Simulation summary

With r2SCAN+rVV10, we obtain for the polar Pca2₁ phase of ZrO2 with 3.12 cat.% Ba and compensating vacancies on 1.56% of O sites ((001) film at +2% biaxial strain, one quasi-random Zr31BaO63 cell, lowest unconstrained path found for polarization reversal in 32 formula units) a saddle-point volume per cation site of 35.42 Å³ and a calculated band gap Eg (at the transition state) of 4.02 eV. With r2SCAN+rVV10, we obtain for polar orthorhombic (Pca21) Hf0.5Zr0.5O2 with Ge on 6.25% of the cation sites ((001) film at -2% biaxial strain, one quasi-random Hf15Zr15Ge2O64 cell, uniform polarization reversal through the tetragonal structure) a saddle-point volume per cation site of 32.57 Å³ and a calculated band gap Eg (at the transition state) of 4.56 eV. With r2SCAN+rVV10, we obtain for the polar Pca2₁ phase of ZrO2 with 6.25 cat.% Al and compensating vacancies on 1.56% of O sites ((001) film at -1% biaxial strain, one quasi-random Zr30Al2O63 cell) a volume per cation of 33.13 Å³, a mean anion polar displacement (fluorite reference) of 0.236 angstrom and an average in-plane stress (positive = tensile, negative = compressive) of -4.2 GPa. With r2SCAN+rVV10, we obtain for wurtzite-type GaN with zinc substituted on 8.33% and niobium on 4.17% of the cation sites (stress-free, one quasi-random Ga42Zn4Nb2N48 cell, lowest unconstrained path found for polarization reversal in 48 formula units) a saddle-point volume per cation site of 23.50 Å³, a transition-state c/a ratio of 1.640 and a calculated band gap Eg (at the transition state) of 2.09 eV. Calculations on polar orthorhombic (Pca21) Hf0.5Zr0.5O2 with Ga on 6.25% of the cation sites and compensating vacancies on 1.56% of the O sites ((001) film at -3% biaxial strain, one quasi-random Hf15Zr15Ga2O63 cell, lowest unconstrained path found for polarization reversal in 32 formula units) with r2SCAN+rVV10 yield a saddle-point volume per cation site of 32.01 Å³ and a calculated band gap Eg (at the transition state) of 4.01 eV. Calculations on polar orthorhombic (Pca21) HfO2 with Si on 6.25% of the cation sites (stress-free, one quasi-random Hf30Si2O64 cell, uniform polarization reversal through the tetragonal structure) with r2SCAN+rVV10 (remark: the tetragonal structure is distorted) yield a saddle-point volume per cation site of 33.24 Å³ and a calculated band gap Eg (at the transition state) of 4.86 eV. Calculations on polar Pca2₁ orthorhombic ZrO2 ((111) film at +2% biaxial strain, uniform polarization reversal with oxygen crossing the cation planes, through Pbcm) with r2SCAN+rVV10 yield a saddle-point volume per cation site of 34.05 Å³ and a calculated band gap Eg (at the transition state) of 4.46 eV.